| compound | symmetry | case | theory | average outward displacement of the defect's nearest neighbors [Å] | largest atomic shift in the host crystal [Å] |
|---|---|---|---|---|---|
| SnSi5C6 | P3m1 | neutral C vacancy (site 5 of 6), 48-atom cell | DFT-PBEsol | 0.009 | 0.140 |
| ordered Mg₀.₄Zn₀.₆S₀.₈Se₀.₂ | Cm | neutral vacant Mg site (Vac_Mg) (next to 3 S and 1 Se), 30-atom cell | DFT-PBEsol | -0.190 | 0.201 |
| ordered BiSbSe₁.₅Te₁.₅ | Cm | neutral vacant Sb site (Vac_Sb) (site 2 of 2), 30-atom cell | PBE+D3(BJ) | -0.032 | 0.138 |
| Janus SnSSe | P3m1 | neutral S-on-Sn antisite, under +0.8% of biaxial strain in the (0001) plane, 27-atom cell | PBE+D3(BJ) | -0.038 | 0.175 |
| ordered Sn₀.₁₂₅Ge₀.₈₇₅ | P3m1 | neutral vacant Ge site (Vac_Ge) (site 3 of 7), 32-atom cell | DFT-PBEsol | -0.275 | 0.521 |
| β′-AgCd | - | neutral Ag-on-Cd antisite defect (Ag_Cd), 32-atom cell | DFT-PBEsol | -0.018 | 0.018 |
| Ga5AlP6 | P3m1 | neutral Ga vacancy (site 1 of 5), 48-atom cell | DFT-PBE | -0.067 | 0.085 |
| ordered InSe₀.₇₅S₀.₂₅ | P3m1 | neutral vacant Se site (Vac_Se) (site 1 of 3), 32-atom cell | r²SCAN+D3(BJ) | -0.251 | 0.256 |
| Ge3C | R3m | neutral Ge-on-C antisite, 28-atom cell | DFT-r2SCAN | 0.306 | 0.359 |
| NbMoSSe₃ | P3m1 | neutral Se-on-S antisite defect (Se_S), 24-atom cell | PBE+D3(BJ) | 0.062 | 0.066 |
| Ga₂Al₂N₃P | P3m1 | neutral N-on-P antisite defect (N_P), 32-atom cell | DFT-PBEsol | -0.213 | 0.218 |
| Pb₂AlNbO₆ | P4/mmm | neutral vacant O site (Vac_O) (next to 1 Al and 1 Nb), 30-atom cell | DFT-PBEsol | 0.089 | 0.125 |
| InN | - | neutral vacant N site (Vac_N), 36-atom cell | DFT-PBE | -0.038 | 0.043 |
| SnGeSi₁₀ | Cm | neutral vacant Si site (Vac_Si) (site 8 of 10), 36-atom cell | DFT-PBEsol | -0.166 | 0.374 |
| AuGaAl | I4̄m2 | neutral Au-on-Ga antisite defect (Au_Ga), under +4.5% of biaxial strain in the (001) plane, 24-atom cell | DFT-PBEsol | 0.002 | 0.112 |
| ordered W₀.₇₅Mo₀.₂₅Si₂ | Pmmm | neutral vacant W site (Vac_W) (site 1 of 2), 24-atom cell | DFT-PBE | -0.060 | 0.077 |
| Ge₃Si₂C₃ | P3m1 | neutral Ge-on-Si antisite defect (Ge_Si) (site 1 of 2), 32-atom cell | DFT-PBE | 0.051 | 0.058 |
| Al6As5Sb | P3m1 | neutral As vacancy (site 2 of 5), 36-atom cell | DFT-PBE | -0.475 | 1.361 |
| FeSi-type OsSi | P2₁3 | neutral vacant Si site (Vac_Si), 32-atom cell | DFT-PBEsol | -0.020 | 0.117 |
| ordered Hf₁.₇₅Zr₀.₂₅CN | Fmm2 | neutral vacant Hf site (Vac_Hf) (site 4 of 5), 32-atom cell | DFT-PBEsol | 0.106 | 0.119 |
| GeSi₅ | Imm2 | neutral vacant Ge site (Vac_Ge), 30-atom cell | DFT-r2SCAN | -0.237 | 0.487 |
| ordered Sn₀.₅Si₀.₅O₂ | P2₁ | neutral vacant O site (Vac_O) (site 3 of 4), 24-atom cell | DFT-PBEsol | 0.006 | 0.426 |
| TiV3O8 | Cmmm | neutral V vacancy (site 2 of 2), 24-atom cell | DFT-PBEsol | 0.164 | 0.324 |
| Na₂LiF₃ | P3̄m1 | neutral vacant F site (Vac_F) (next to 3 Li and 3 Na), 24-atom cell | DFT-PBE | 0.086 | 0.154 |
| B1 CdS | - | neutral Cd-on-S antisite defect (Cd_S), 32-atom cell | DFT-PBEsol | 0.153 | 0.153 |
| RhPt | R3̄m | neutral vacant Rh site (Vac_Rh), 32-atom cell | DFT-r2SCAN | -0.027 | 0.070 |
| MoReS₂Te₂ | Imm2 | neutral vacant Mo site (Vac_Mo), 24-atom cell | DFT-r2SCAN | -0.077 | 0.270 |
| Ag₆InSn | P4/mmm | neutral In-on-Sn antisite defect (In_Sn), 32-atom cell | DFT-PBEsol | -0.010 | 0.013 |
| TaWMoN3 | P3m1 | neutral Ta vacancy, 24-atom cell | DFT-PBE | 0.077 | 0.102 |
| LaGd₃O₆ | Pm | neutral vacant Gd site (Vac_Gd) (site 2 of 3), 30-atom cell | DFT-PBE | 0.270 | 0.466 |
| Si₄C₃Ge | P4̄m2 | neutral vacant Ge site (Vac_Ge), 32-atom cell | DFT-PBEsol | -0.269 | 0.345 |
| Y₃Au₃Sb₄ | I4̄3d | neutral vacant Y site (Vac_Y), 40-atom cell | DFT-r2SCAN | -0.008 | 0.056 |